Compound & Symmetry & Functional & Result \\
\hline
CaLaAgSn & F-43m & r2SCAN & imaginary dielectric function ε2 (interband only) at 3 eV 8.1; imaginary dielectric function ε2 (interband only) at 5 eV 6.4 \\
Mg14AgIn & P4/mmm & r2SCAN & imaginary dielectric function ε2 (interband only) at 0.5 eV 149; imaginary dielectric function ε2 (interband only) at 0.75 eV 87; imaginary dielectric function ε2 (interband only) at 1 eV 47; imaginary dielectric function ε2 (interband only) at 1.25 eV 29; imaginary dielectric function ε2 (interband only) at 1.5 eV 24; imaginary dielectric function ε2 (interband only) at 2 eV 8.9 \\
rhombohedral Mg3Pd4Cu & R-3m & r2SCAN & imaginary dielectric function ε2 (interband only) at 3 eV 7.2; imaginary dielectric function ε2 (interband only) at 5 eV 4.8 \\
monoclinic YSc4S4 & C2/m & r2SCAN & imaginary dielectric function ε2 (interband only) at 3 eV 3.7; imaginary dielectric function ε2 (interband only) at 5 eV 4.0 \\
tetragonal HfZnIn2 & P4/mmm & r2SCAN & imaginary dielectric function ε2 (interband only) at 0.5 eV 11; imaginary dielectric function ε2 (interband only) at 0.75 eV 15; imaginary dielectric function ε2 (interband only) at 1 eV 15; imaginary dielectric function ε2 (interband only) at 1.25 eV 13; imaginary dielectric function ε2 (interband only) at 1.5 eV 15; imaginary dielectric function ε2 (interband only) at 2 eV 30 \\
trigonal Cu2Zn7 & P-31m & r2SCAN & imaginary dielectric function ε2 (interband only) at 3 eV 7.1; imaginary dielectric function ε2 (interband only) at 5 eV 4.5 \\
TaNb3Mo & Cm & r2SCAN & imaginary dielectric function ε2 (interband only) at 3 eV 18; imaginary dielectric function ε2 (interband only) at 5 eV 20 \\
hexagonal Tc3Pt & P63/mmc & r2SCAN & imaginary dielectric function ε2 (interband only) at 3 eV 42; imaginary dielectric function ε2 (interband only) at 5 eV 10 \\
orthorhombic Ta2Pd & Fmmm & r2SCAN & imaginary dielectric function ε2 (interband only) at 3 eV 16; imaginary dielectric function ε2 (interband only) at 5 eV 14 \\
MnCoNiAl & F-43m & r2SCAN & imaginary dielectric function ε2 (interband only) at 3 eV 10; imaginary dielectric function ε2 (interband only) at 5 eV 7.0 \\
cubic CuS2 & Pa-3 & r2SCAN+rVV10 & imaginary dielectric function ε2 (interband only) at 3 eV 6.5; imaginary dielectric function ε2 (interband only) at 5 eV 3.7 \\
tetragonal SrFe2C2 & I4/mmm & r2SCAN & imaginary dielectric function ε2 (interband only) at 0.5 eV 26; imaginary dielectric function ε2 (interband only) at 0.75 eV 41; imaginary dielectric function ε2 (interband only) at 1 eV 26; imaginary dielectric function ε2 (interband only) at 1.25 eV 22; imaginary dielectric function ε2 (interband only) at 1.5 eV 17; imaginary dielectric function ε2 (interband only) at 2 eV 13 \\
monoclinic Ca3AlSi3 & C2/m & r2SCAN & imaginary dielectric function ε2 (interband only) at 0.5 eV 31; imaginary dielectric function ε2 (interband only) at 0.75 eV 30; imaginary dielectric function ε2 (interband only) at 1 eV 20; imaginary dielectric function ε2 (interband only) at 1.25 eV 14; imaginary dielectric function ε2 (interband only) at 1.5 eV 12; imaginary dielectric function ε2 (interband only) at 2 eV 14 \\
PdAl2 & Pnma & r2SCAN & imaginary dielectric function ε2 (interband only) at 0.5 eV 45; imaginary dielectric function ε2 (interband only) at 0.75 eV 33; imaginary dielectric function ε2 (interband only) at 1 eV 28; imaginary dielectric function ε2 (interband only) at 1.25 eV 27; imaginary dielectric function ε2 (interband only) at 1.5 eV 28; imaginary dielectric function ε2 (interband only) at 2 eV 27 \\
trigonal CaYCu2Ge2 & P-3m1 & r2SCAN & imaginary dielectric function ε2 (interband only) at 3 eV 4.5; imaginary dielectric function ε2 (interband only) at 5 eV 8.2 \\
PdAgZn6 & P-6m2 & r2SCAN & imaginary dielectric function ε2 (interband only) at 0.5 eV 76; imaginary dielectric function ε2 (interband only) at 0.75 eV 21; imaginary dielectric function ε2 (interband only) at 1 eV 12; imaginary dielectric function ε2 (interband only) at 1.25 eV 8.3; imaginary dielectric function ε2 (interband only) at 1.5 eV 6.3; imaginary dielectric function ε2 (interband only) at 2 eV 4.6 \\
orthorhombic Zr4IrPd & Cmmm & r2SCAN & imaginary dielectric function ε2 (interband only) at 0.5 eV 63; imaginary dielectric function ε2 (interband only) at 0.75 eV 61; imaginary dielectric function ε2 (interband only) at 1 eV 40; imaginary dielectric function ε2 (interband only) at 1.25 eV 35; imaginary dielectric function ε2 (interband only) at 1.5 eV 35; imaginary dielectric function ε2 (interband only) at 2 eV 24 \\
orthorhombic Tm6Ni2Ga & Immm & r2SCAN & imaginary dielectric function ε2 (interband only) at 0.5 eV 64; imaginary dielectric function ε2 (interband only) at 0.75 eV 42; imaginary dielectric function ε2 (interband only) at 1 eV 41; imaginary dielectric function ε2 (interband only) at 1.25 eV 31; imaginary dielectric function ε2 (interband only) at 1.5 eV 29; imaginary dielectric function ε2 (interband only) at 2 eV 21 \\
rhombohedral MgZr2N & R3m & r2SCAN & imaginary dielectric function ε2 (interband only) at 3 eV 9.6; imaginary dielectric function ε2 (interband only) at 5 eV 8.8 \\
orthorhombic Sc3IrC4 & Immm & r2SCAN & imaginary dielectric function ε2 (interband only) at 0.5 eV 8.2; imaginary dielectric function ε2 (interband only) at 0.75 eV 6.8; imaginary dielectric function ε2 (interband only) at 1 eV 8.7; imaginary dielectric function ε2 (interband only) at 1.25 eV 12; imaginary dielectric function ε2 (interband only) at 1.5 eV 11; imaginary dielectric function ε2 (interband only) at 2 eV 10 \\
cubic ScHfIrZn & F-43m & r2SCAN & imaginary dielectric function ε2 (interband only) at 3 eV 12; imaginary dielectric function ε2 (interband only) at 5 eV 13 \\
rhombohedral MgPt4ZnGa2 & R-3m & r2SCAN & imaginary dielectric function ε2 (interband only) at 3 eV 11; imaginary dielectric function ε2 (interband only) at 5 eV 5.7 \\
orthorhombic Ni2RhZn & Cmmm & r2SCAN & imaginary dielectric function ε2 (interband only) at 0.5 eV 88; imaginary dielectric function ε2 (interband only) at 0.75 eV 56; imaginary dielectric function ε2 (interband only) at 1 eV 43; imaginary dielectric function ε2 (interband only) at 1.25 eV 34; imaginary dielectric function ε2 (interband only) at 1.5 eV 28; imaginary dielectric function ε2 (interband only) at 2 eV 18 \\
Ag7Zn5In & Imm2 & r2SCAN & imaginary dielectric function ε2 (interband only) at 3 eV 6.5; imaginary dielectric function ε2 (interband only) at 5 eV 3.0 \\
hexagonal ScNiSb & P63/mmc & r2SCAN & imaginary dielectric function ε2 (interband only) at 3 eV 9.7; imaginary dielectric function ε2 (interband only) at 5 eV 8.6 \\
Y4Mg3Co & P4/mmm & r2SCAN & imaginary dielectric function ε2 (interband only) at 3 eV 9.9; imaginary dielectric function ε2 (interband only) at 5 eV 5.5 \\
LaMn2C2 & Fddd & r2SCAN & imaginary dielectric function ε2 (interband only) at 0.5 eV 58; imaginary dielectric function ε2 (interband only) at 0.75 eV 35; imaginary dielectric function ε2 (interband only) at 1 eV 24; imaginary dielectric function ε2 (interband only) at 1.25 eV 24; imaginary dielectric function ε2 (interband only) at 1.5 eV 19; imaginary dielectric function ε2 (interband only) at 2 eV 16 \\
rhombohedral La8Sb3PTe4 & R-3m & r2SCAN+rVV10 & imaginary dielectric function ε2 (interband only) at 3 eV 8.2; imaginary dielectric function ε2 (interband only) at 5 eV 8.6 \\
rhombohedral NiCu & R-3m & r2SCAN & imaginary dielectric function ε2 (interband only) at 3 eV 9.6; imaginary dielectric function ε2 (interband only) at 5 eV 4.1 \\
tetragonal Sc2NiPtC & P4/mmm & r2SCAN & imaginary dielectric function ε2 (interband only) at 0.5 eV 40; imaginary dielectric function ε2 (interband only) at 0.75 eV 25; imaginary dielectric function ε2 (interband only) at 1 eV 29; imaginary dielectric function ε2 (interband only) at 1.25 eV 27; imaginary dielectric function ε2 (interband only) at 1.5 eV 19; imaginary dielectric function ε2 (interband only) at 2 eV 15 \\
tetragonal Sr4SbAs2 & I-42d & r2SCAN+rVV10 & imaginary dielectric function ε2 (interband only) at 3 eV 10; imaginary dielectric function ε2 (interband only) at 5 eV 9.0 \\
tetragonal Ru2TiSi & P4/mmm & r2SCAN & imaginary dielectric function ε2 (interband only) at 3 eV 27; imaginary dielectric function ε2 (interband only) at 5 eV 15 \\